Computed values

α-cristobalite SiO2(101) with 4.9 single silanols per nm², reaction O-AlMe(OiPr)* + H → O-AlMe(OCMe2)* + H2 (hydrogen abstraction by a radical; following O-H* + AlMe2(OiPr) → O-AlMe(OiPr)* + CH4; the grafted Al is bonded to one O and one OH of the surface), 1.63 nm² cell
functional: ωB97M-V//r2SCAN+rVV10
remark: not checked against measurements
activation barrier (from the adsorbed state): 0.04 eV
transition-state energy (relative to the separated reactants): 0.21 eV
reverse barrier (from the adsorbed products): 0.64 eV
overall barrier (largest rise from any state to a later one, desorption included): 0.21 eV